Calculated properties

When CdHgS2 (P3m1) is calculated with PET-OMat-S (machine-learned potential), the formation energy is -0.38 eV per atom.
We ran rVV10 on SnGeTe4 (P-3m1) and found that its formation energy is -0.04 eV per atom.
We ran optB88-vdW on Hf6AlSiC4 (P-6m2) and found that its formation energy is -1.01 eV per atom.
When HfTaN2 (P-6m2) is calculated with GGA-PBE, the formation energy is -1.38 eV per atom.
When In4TeSe2S (P3m1) is calculated with PET-MAD-S 1.6+D3(BJ) (machine-learned potential), the formation energy is -0.62 eV per atom.
We ran GGA-PBEsol on NaCuCr2F8 (Immm) and found that its formation energy is -2.32 eV per atom.
When Co2PdNi (P21/m) is calculated with MACE-MPA-0 (machine-learned potential), the formation energy is 0.06 eV per atom.
When YAlO3 (C2/m) is calculated with MACE-MPA-0+D3(BJ) (machine-learned potential), the formation energy is -3.32 eV per atom. Experimentally, YAlO3 (perovskite, Pnma) has a formation enthalpy of -1813.4 kJ/mol, or -3.7589 eV/atom (298 K).
We ran SevenNet-l3i5 (machine-learned potential) on Sc2CuO4 (R3m) (remark: doubtful: it relaxed to a cell whose proportions differ from the given one's by over 8%) and found that its formation energy is -2.52 eV per atom.
We ran PET-MAD-S 1.6 (machine-learned potential) on La3Sc3In2C2 (P-4m2) and found that its formation energy is -0.54 eV per atom.
When ZnS (zinc(II) sulfide) (P63/mmc) is calculated with PBE+D4 (remark: doubtful: it includes the strain energy of another functional's geometry), the formation energy is -0.66 eV per atom. As measured, ZnS (F-43m) has a formation enthalpy of -205.98 kJ/mol (298 K, more stable of two crystalline forms).
When ScIn2Sb2As (P-6m2) is calculated with PBE+D3(BJ), the formation energy is -0.15 eV per atom.
We ran PET-MAD-S 1.6 (machine-learned potential) on Ag2I3 (R-3c) and found that its formation energy is -0.36 eV per atom.
We ran AM05 on SrFeNO2 (P4/mmm) and found that its formation energy is -1.41 eV per atom.
When MnNiGaSn (F-43m) is calculated with PW91 (remark: doubtful: it includes the strain energy of another functional's geometry), the formation energy is 0.17 eV per atom.
When ScGaN2 (Pmmn) is calculated with GGA-PBE, the formation energy is -0.92 eV per atom.